{"formula": "gaseous acetylacetone (enol) (Hacac)", "case": "C atom (bonded to 3 H and C; C-C 1.50 Å), molecule in isolation", "xc": "RPBE ΔSCF on r²SCAN+rVV10 geometries", "carbon 1s ionisation energy referred to the vacuum level and calibrated against one measured line [eV]": 290.80, "E_B(C 1s) − E_B(C 1s of C bonded to 4 H in gas-phase CH4) [eV]": -0.04}
{"formula": "amorphous SiO2 with 4.1 OH/nm²", "case": "reaction O-H* + Ru(EtCp)2 → O-Ru(EtCp)* + EtCpH (Ru(EtCp)2 = bis(ethylcyclopentadienyl)ruthenium) at a full inhibitor layer of (3-aminopropyl)triethoxysilane (bound by APTES + H* → SiC7H18NO2* + C2H6O; 1.4 per nm²), less one molecule per cell,, 1.45 nm² slab cell, gas phase at 10 Pa", "xc": "transition-state theory on HSE06-D3(BJ)//r²SCAN+rVV10", "remark": "not checked against measurements; one patch of a glass that a learned potential made; the product can fall back, so it assumes a further step that takes 1 s; the slab has a lower form; with estimated vibrations", "log10(net TOF / s⁻¹) at 150 °C, without competing reactions": -20.8, "log10(net TOF / s⁻¹) at 250 °C, without competing reactions": -17.1, "log10(net TOF / s⁻¹) at 350 °C, without competing reactions": -14.8}
{"formula": "F_O in amorphous In-Ga-Zn-O (In:Ga:Zn = 1:1:2)", "case": "mean value over the sites", "xc": "DFT-r2SCAN", "remark": "a learned potential made the glass; not checked against measurements; some of its traps are shallow in r2SCAN, and may ionise in a larger cell", "(−/+) charge transition level below the CBM [eV]": -0.72}
{"formula": "atomic O on O-precovered Ru(10-15) (8.9 O/nm²)", "case": "1.35 nm² surface supercell", "xc": "rev-vdW-DF2", "remark": "the layer rearranges into a higher form than its reference, and a lower one may exist; the search may have missed a lower arrangement of the layer", "total net Bader charge summed over the adsorbate atoms [e]": -0.77, "work function change upon adsorption, ΔΦ [eV]": 0.04, "largest harmonic frequency of the adsorbed species [1/cm]": 541}
{"formula": "Si(100)-(2×1):F with one F per dimer atom", "case": "etch step (*Si)2(*SiF)Si• + HCl(g) → (*Si)2(*SiF)SiCl + H(g) (the dangling bond taking Cl from HCl), 1.18 nm² supercell", "xc": "r²SCAN+rVV10", "remark": "not checked against measurements", "pre-reaction adsorption energy (negative = favorable) [eV]": -0.30, "ΣE(isolated products) − ΣE(isolated reactants) [eV]": 0.40, "final-state energy relative to the separated reactants (products still adsorbed) [eV]": 0.37, "desorption energy of the gas-phase product [eV]": 0.03}
{"formula": "unsupported 6-cation-layer Hf0.5Zr0.5O2 (001) slab cleaved from the monoclinic P21/c phase", "case": "alternating planes of hafnium and zirconium, uptake of 3 H2O per 27 Å² cell on each face", "xc": "r²SCAN on r²SCAN+rVV10 geometries", "remark": "not checked against measurements", "excess energy over the bulk monoclinic (P21/c) polymorph and free H2O molecules at 0 K [meV per cation]": -126.6, "ΔE_bulk of the parent phase relative to the m-phase (P21/c) [meV per cation]": 0.3}
{"formula": "adlayer of tmeda on Co/Si-terminated CoSi2(110)", "case": "1.21 nm² cell, tmeda: tetramethylethylenediamine", "xc": "rev-vdW-DF2", "Φ at 0.8 adsorbates per nm² [eV]": 3.61, "mean Bader charge per adsorbate at 0.8 per nm² [e]": 0.10, "Φ at 1.6 adsorbates per nm² [eV]": 2.88, "mean Bader charge per adsorbate at 1.6 per nm² [e]": 0.02, "Φ at 2.5 adsorbates per nm² [eV]": 3.02, "mean Bader charge per adsorbate at 2.5 per nm² [e]": 0.00}
{"formula": "isolated As⁰–Rb⁰ atom pair", "case": "lowest of the calculated electronic states", "xc": "scalar-relativistic r²SCAN", "HOMO energy at 0.7 Å [eV]": -3.61, "HOMO energy at 0.8 Å [eV]": -3.68, "HOMO energy at 0.9 Å [eV]": -3.77, "HOMO energy at 1 Å [eV]": -3.85, "HOMO energy at 1.1 Å [eV]": -3.91, "HOMO energy at 1.2 Å [eV]": -3.95}
{"formula": "gas-phase dissociative ionization e⁻ + Co(allyl)(CO) → Co(allyl) + CO⁺ + 2 e⁻", "xc": "r²SCAN-D4//ωB97X-D3(BJ)", "remark": "not checked against measurements", "thermodynamic energy threshold E_thr at 0 K [eV]": 16.30}
{"formula": "SiH3OH adsorbed on the W(110) surface", "xc": "RPBE//rev-vdW-DF2", "remark": "the same calculation in rev-vdW-DF2 missed its lab check; some starts fell apart, so it may be short-lived", "adsorption energy, with more negative values meaning stronger binding [eV]": -2.19, "ΔE_form with H2O, SiH4 and H2 gases as the energy reference [eV]": -2.70}
{"formula": "perovskite NaNbO3", "case": "stress-free, space group R3c, pseudocubic axes a ≤ b ≤ c", "xc": "DFT (LDA)", "remark": "the same calculation in PBEsol on the r2SCAN+rVV10 structure missed its lab check; functionals give different space groups", "ion-clamped dielectric constant in the a direction": 5.50, "b-axis optical permittivity": 5.52, "ε_∞ (E ∥ c)": 5.52}
{"formula": "reaction AlH(CH3)2* + TaF5* → AlH(CH3)2F* + TaF4* on the Al-terminated Al3Ta(110) surface", "xc": "RPBE//rev-vdW-DF2", "reaction barrier referenced to the separately adsorbed reactants [eV]": 0.68}
{"formula": "(0001) surface of β-Si3N4 covered by 6.0 NH2 and 6.0 NH per nm²", "case": "reaction N-H* + SiH4 → N-SiH3* + H2 (first ligand exchange), surface cell area 1.50 nm²", "xc": "HSE06-D3(BJ)//r²SCAN+rVV10", "remark": "r2SCAN+rVV10 missed its lab check on barriers", "E_a (relative to the adsorbed state) [eV]": 1.43, "saddle-point energy relative to the separated reactants [eV]": 1.14, "reverse barrier from the adsorbed products [eV]": 1.82, "overall reaction barrier, maximum energy rise from any state to a subsequent state, including product desorption [eV]": 1.43}
{"formula": "gas-phase ion-pair formation e⁻ + SiMe2(nPr) → SiMe2⁻ + nPr⁺ (rearranged) + e⁻", "xc": "ωB97M-V//ωB97X-D3(BJ)", "remark": "not checked against measurements", "thermodynamic energy threshold E_thr at 0 K [eV]": 9.16}
{"formula": "180° polarization domain wall with (100) as its wall plane in ferroelectric tetragonal PbTiO3", "xc": "RPA@r²SCAN on r²SCAN+rVV10 geometries", "remark": "not checked against measurements; in a short cell, with convergence untested", "domain wall formation energy per unit area [mJ/m²]": 231, "E_a for one-step motion of the whole domain wall, per unit area [mJ/m²]": 144.0}
{"formula": "cyclo[CH2CH2CH2CHCH] adsorbed on Sc/Si-terminated ScSi(010) (axes c < a < b)", "xc": "rev-vdW-DF2", "remark": "this method missed its lab check on binding energies; the program warned about an electronic state", "adsorption free energy in the harmonic approximation at 200 °C and 10 Pa [eV]": 0.38, "adsorption free energy in the harmonic approximation at 300 °C and 10 Pa [eV]": 0.64, "adsorption free energy in the harmonic approximation at 400 °C and 10 Pa [eV]": 0.91}
{"formula": "amorphous SiO2 with an amorphous Al2O3 overlayer", "case": "interstitial H (charge +1; 4.0 Å into the amorphous Al2O3 from the interface; nearest its centre are H at 0.0 Å, O at 1.0 Å and O at 2.2 Å) in a stack", "xc": "PBEsol on HSE06 geometries", "remark": "atoms' shifts narrowly missed their lab check; one small model of the interface", "defect-induced ΔE_B(O 1s) (initial state, one atom 3.1 Å from the defect center, higher of 2 distinct values there) [eV]": 0.85, "initial-state Al 2p binding energy shift due to the defect, for a single atom 3.2 Å from the defect centre [eV]": 0.47, "initial-state Al 2p binding energy shift due to the defect, for a single atom 3.4 Å from the defect centre [eV]": 0.72}
{"formula": "interstitial In in organosilicate glass (SiCOH) with a CH3/Si ratio of 2/3", "case": "charge state +1, E_F at midgap, averaged over the lowest-energy site of each cell", "xc": "HSE06 on r²SCAN geometries", "remark": "not checked against measurements; the glass is a bond-switching model", "incorporation energy relative to an isolated In atom [eV]": -1.60}
{"formula": "Sn(NMe2)4 adsorbed on bare Cu(111)", "case": "coverage 0.67 per nm², reacted: split into SnC6H18N3 (on Cu) and C2H6N (on Cu), 1 Sn-N bond opened", "xc": "vdW-DF2", "remark": "the same calculation in r2SCAN+rVV10 missed its lab check; other products may be lower", "E_ads for reactive adsorption from the gas phase (negative if exothermic) [eV]": -1.69}
{"formula": "gas-phase reaction [Li(NEt2)]2 → 2 Li(NEt2)", "xc": "CCSD(T)//PBE0-D3(BJ)", "remark": "not checked against measurements", "dissociation enthalpy at 298 K [kJ/mol]": 215.8}
{"formula": "an isolated pair of neutral W and Re atoms", "case": "lowest electronic state found, relative to the separate atoms", "xc": "scalar-relativistic Hartree-Fock", "remark": "not checked against measurements", "V(r = 1 Å) [eV]": 274.7}
{"formula": "indium antimonide", "case": "Fe_In", "xc": "r²SCAN+rVV10 with HSE06 band edges", "remark": "a further charge may be stable; this method missed its lab check", "only thermodynamically stable charge state [e]": 0.00}
{"formula": "oxygen vacancy (V_O) close to the interface between amorphous Al2O3 and amorphous InGaZn4O7", "case": "5.2 Å into the amorphous Al2O3 from interface 1, total charge 0, reaction: the O vacancy + H2 → 2 H on its cations", "xc": "DFT-r2SCAN", "remark": "one path at one site in one model; may include a change elsewhere in the stack; not checked against measurements", "final-state energy, E_FS, with the bare neutral site and H2 in the gas phase as the energy zero [eV]": -1.00}
{"formula": "gas-phase ion-pair formation e⁻ + RhCp(CO)(OH2) → RhCp(CO)⁻ + H2O⁺ + e⁻", "xc": "B2GP-PLYP-D3(BJ)//ωB97X-D3(BJ)", "remark": "not checked against measurements", "thermodynamic energy threshold E_thr at 0 K [eV]": 11.63}